First-principles data

compound & symmetry & case & theory & work function [eV] \\
\hline
GaNiZr$_4$ & I422 & (100) surface, 6.7 Å thick film & r2SCAN+rVV10 & 3.23 \\
V$_2$Ta & P6$_3$/mmc & (10-10) surface, 13.1 Å thick film & HSE06 & 4.02 \\